optB88-vdW//rev-vdW-DF2 predicts that Si-terminated TiSi(210) (lattice parameters b < c < a) covered with atomic bromine (lateral cell area: 0.97 nm²) (remark: not checked against measurements) has a mean formation energy per adsorbate (9.2 per nm², against Br2(g)) of -1.53 eV and a mean formation energy per adsorbate (10.3 per nm², against Br2(g)) of -1.31 eV.
RPBE//rev-vdW-DF2 predicts that the CH adlayer on the Si-terminated NiSi2(111) surface (lateral cell area: 1.15 nm²) (remark: not checked against measurements) has a mean formation energy per adsorbate (0.9 per nm², against CH4(g) and H2(g)) of 2.16 eV.
RPBE//rev-vdW-DF2 gives CN adlayer on the Ru(10-15) surface (lateral cell area: 1.35 nm²) (remark: lies above a mixture of thinner and denser layers in rev-vdW-DF2) a mean formation energy per adsorbate (10.3 per nm², against CH4(g), NH3(g) and H2(g)) of 2.76 eV.
RPBE//rev-vdW-DF2 gives an adlayer of EtCp on Ni-terminated δ-Ni2Si(100) (axes b < a < c) (lateral cell area: 1.57 nm²) (remark: not checked against measurements) a mean formation energy per adsorbate (0.6 per nm², against CH4(g) and H2(g)) of 7.60 eV, a mean formation energy per adsorbate (1.3 per nm², against CH4(g) and H2(g)) of 7.68 eV, a mean formation energy per adsorbate (1.9 per nm², against CH4(g) and H2(g)) of 7.74 eV, a mean formation energy per adsorbate (2.5 per nm², against CH4(g) and H2(g)) of 8.07 eV and a mean formation energy per adsorbate (3.8 per nm², against CH4(g) and H2(g)) of 8.82 eV.